Calculated properties

According to r²SCAN+rVV10, a gain peak (mostly the umbrella of CH3 bonded to Si) in the infrared difference spectrum (after less before, reacting groups only, field normal to the surface, 20 cm-1 line width) of the step SiMe3(NMe2) → SiMe3* + NMe2* on uncovered (111) face of copper (slab model with a cell area of 0.9 nm²) (remark: not checked against measurements; the product may have lower forms) has an IR band strength gained per cell, quoted for a single line with the same peak height of 1.0 km/mol. At the r²SCAN+rVV10 level, a gain peak (mostly the rock of CH3 bonded to C; the higher in wavenumber of 2 such) in the infrared difference spectrum (after less before, reacting groups only, field normal to the surface, 20 cm-1 line width) of the step O-SiMe3* + [AlMe2(OiPr)]2 → O-Al2Me3(OiPr)2* + SiMe4 (earlier: SiMe3(NMe2) binds at O-H and loses NMe2 as HNMe2) on alpha-cristobalite SiO₂ (101) surface carrying 4.9 × 10¹⁴ single silanols/cm² (slab model with a cell area of 1.6 nm²) (remark: not checked against measurements; the product may have lower forms) shows an IR band strength gained per cell, quoted for a single line with the same peak height of 71 km/mol. According to r²SCAN+rVV10, a gain peak (mostly the umbrella of CH3 bonded to Mo and Si) in the infrared difference spectrum (after less before, reacting groups only, field normal to the surface, 20 cm-1 line width) of the step SiMe3(NMe2) → SiMe3* + NMe2* on uncovered (110) face of molybdenum (slab model with a cell area of 1.1 nm²) (remark: not checked against measurements; the product may have lower forms) has an IR band strength gained per cell, quoted for a single line with the same peak height of 1.7 km/mol. According to r²SCAN+rVV10, a gain peak (mostly the antisymmetric N-H stretch of hydrogen-bonded NH2 bonded to Si) in the infrared difference spectrum (after less before, reacting groups only, field normal to the surface, 20 cm-1 line width) of the step N-H* + SiMe3(NMe2) → N-SiMe3* + HNMe2 on β-Si₃N₄(101̄0) with surface densities of 4.5 nm⁻² for NH₂ and 4.5 nm⁻² for NH (slab model with a cell area of 1.3 nm²) (remark: not checked against measurements; the product may have lower forms) has an IR band strength gained per cell, quoted for a single line with the same peak height of 8.0 km/mol. At the r²SCAN+rVV10 level, a gain peak (mostly the Si-H stretch of SiH bonded to Ge and two Si) in the infrared difference spectrum (after less before, reacting groups only, field normal to the surface, 20 cm-1 line width) of the step Si2H6(g) → Si2H5* + H* (at the two atoms of one dimer (bare Si and bare Si)) on clean Si₀.₇₅Ge₀.₂₅(001)-2×1 (slab model with a cell area of 2.4 nm²) (remark: not checked against measurements; the product may have lower forms) shows an IR band strength gained per cell, quoted for a single line with the same peak height of 10 km/mol. According to r²SCAN+rVV10, a gain peak (mostly the O-H stretch of weakly hydrogen-bonded OH bonded to Al and Hf) in the infrared difference spectrum (after less before, reacting groups only, field normal to the surface, 20 cm-1 line width) of the step O-H* + AlEt3 → O-AlEt2* + C2H6 on hydroxylated m-HfO₂(1̄11) (2.3 terminal OH and 2.3 μ-OH per nm²) (slab model with a cell area of 1.3 nm²) (remark: not checked against measurements; the product may have lower forms) has an IR band strength gained per cell, quoted for a single line with the same peak height of 4.0 km/mol. According to r²SCAN+rVV10, a gain peak (mostly the antisymmetric deformation of CH3 bonded to N; the lower in wavenumber of 2 such) in the infrared difference spectrum (after less before, reacting groups only, field normal to the surface, 20 cm-1 line width) of the step Ti(NMe2)4 → Ti(NMe2)3* + NMe2* on Ru(0001) with 0.25 ML of O in hcp hollows, (2×2) (slab model with a cell area of 1.0 nm²) (remark: not checked against measurements; the product may have lower forms) has an IR band strength gained per cell, quoted for a single line with the same peak height of 12 km/mol. At the r²SCAN+rVV10 level, a gain peak (mostly the antisymmetric N-C stretch of CH3 bonded to N) in the infrared difference spectrum (after less before, reacting groups only, field normal to the surface, 20 cm-1 line width) of the step SiMe3(NMe2) → SiMe3* + NMe2* on bare Ge(100), with buckled dimers (p(2×2)) (1.3 nm² cell) (remark: not checked against measurements; the product may have lower forms) shows an IR band strength gained per cell, quoted for a single line with the same peak height of 2.3 km/mol. According to r²SCAN+rVV10, a gain peak (mostly the O-H stretch of weakly hydrogen-bonded OH bonded to three La; the highest in wavenumber of 3 such) in the infrared difference spectrum (after less before, reacting groups only, field normal to the surface, 20 cm-1 line width) of the step O-H* + HfCl4 → O-HfCl3* + HCl on hydroxylated hexagonal La₂O₃(0001) surface with 10.0 OH/nm² (slab model with a cell area of 1.2 nm²) (remark: not checked against measurements; one of several forms of this termination; the product may have lower forms) has an IR band strength gained per cell, quoted for a single line with the same peak height of 12 km/mol. At the r²SCAN+rVV10 level, a gain peak (mostly the Mo-O stretch of O bonded to Mo) in the infrared difference spectrum (after less before, reacting groups only, field normal to the surface, 20 cm-1 line width) of the step MoO2Cl* → MoO2* + Cl* (earlier: MoO2Cl2 dissociates at its bond to Cl) on clean anatase TiO₂(101) (slab model with a cell area of 1.2 nm²) (remark: not checked against measurements; the product may have lower forms) shows an IR band strength gained per cell, quoted for a single line with the same peak height of 31 km/mol.